According to DFT-PBEsol, wurtzite Al0.67Sc0.33N alloyed with Y at 8.33% of the cation sites ((0001) film, εxx = εyy = -1%, single SQS cell (Al28Sc16Y4N48), lowest unconstrained switching pathway found, 48 f.u. switched) (remark: not checked against measurements) has a ΔEsw (switching barrier) of 66.9 meV per formula unit. At the ωB97M-V/SMD//B3LYP-D4 level, the intermediate in the aqueous oxidation of the Si-Ge bond of Si(GeH3)(OH)2-GeH3 (a cluster model of SiGe) by HOCl (3 further explicit waters, etchant at 1 mol/L, multistep oxidation; at this point: adduct) shows a Wiberg bond order between the central Si and the leaving Ge of 0.82, a net atomic charge of the silicon centre from intrinsic atomic orbitals of 1.20 e and an IAO charge on the leaving Ge of 0.14 e. According to HSE06 on r²SCAN geometries, an O atom (bonded to 1 In, 1 Ga and 2 Zn; 3.63 Å from the defect) at interstitial H (charge +1; as a hydroxyl; nearest metals Ga at 2.3 Å, Zn at 2.5 Å, Zn at 2.5 Å, In at 2.6 Å and Zn at 2.7 Å) in a-InGaZnO4 (remark: such values missed their lab check; a learned potential made the glass) has a C_Q(¹⁷O) of -2.94 MHz. According to rev-vdW-DF2, O atom transfer from adsorbed CH3O to the Si-terminated (112) surface of tetragonal MoSi2, leaving CH3* has a d(C–O) at the transition state for the bond being cleaved of 2.27 Å, an abs(ν_imag) at the TS, rigid slab of 257 cm-1, a total net Bader charge of the adsorbed species in the TS geometry of -1.39 e and a ΔZPE‡ (forward) of -0.16 eV. At the r²SCAN molecular dynamics level, the recoil ejection of Cl from the surface of bare TiN(100) + 1.4 Cl/nm² (momentum imparted along the outward normal to the topmost atom, Cl, held to the surface by 1 Cl-Ti bond, 0.71 nm² surface cell at 0 K) (remark: not checked against measurements) shows an estimated residual outward kinetic energy of Cl after escape, for a recoil energy of 6.639 eV of 2.27 eV. According to transition-state theory on ωB97M-V//r²SCAN+rVV10, bis(ethylcyclopentadienyl)ruthenium adsorbed on a full inhibitor layer of benzoic acid (bound by PhCOOH + OH* → C7H5O2* + H2O; 0.7 per nm²) on methylated amorphous SiO2 (a model of SiOCH), with 2.8 Si-CH3 and 1.4 OH per nm² (1.45 nm² cell, gas at 10 Pa) (remark: not checked against measurements; one patch of a glass that a learned potential made; the slab may have a lower form; with estimated vibrations) has a lg θeq for molecular adsorption at 250 °C, with no reactions considered of -6.4. At the HSE06+D3(BJ)//r²SCAN+rVV10 level, a single In adatom on a free monolayer of MoS2, with one top S in 16 missing (unreacted with the surface) (remark: the same calculation in r2SCAN+rVV10 missed its lab check; the program warned about an electronic state) shows an adatom adsorption energy vs. free atom, sign chosen so that positive means bound of 3.02 eV. At the HSE06 ΔSCF on r²SCAN geometries level, an O atom (neighbours Zn at 1.91 Å (which has 4 O), In at 2.10 Å (6 O), In at 2.14 Å (5 O); 2.8 Å from the defect) at interstitial H (charge -1; as H on metal; nearest metals Zn at 1.7 Å, In at 1.9 Å, Zn at 2.3 Å, In at 2.7 Å and In at 3.3 Å) in amorphous mixed oxide of indium, gallium and zinc in the atomic proportions 3:1:1 (remark: not checked against measurements; a learned potential made the glass; usually not the lowest form at this charge; includes a lasting rearrangement of the glass; without the cell's charged background, about 0.2 eV higher per unit of positive charge) shows an O 1s core-level shift (CLS) from the mean O binding energy in the pristine film of -0.85 eV.